First-principles data

Task: estimate the r2SCAN+rVV10 result for Mo(110) + 1.2 H/nm² (adsorbed on the bare surface) (0.84 nm² cell) (remark: from a provisional projection).
Answer: initial-state average ICOHP of the back bonds to Mo left unbroken, for surface Mo that gains 1 added H neighbours -2.27 eV and ⟨ICOHP⟩ of intact Mo–Mo backbonds, after modification, surface Mo with 1 added H -2.16 eV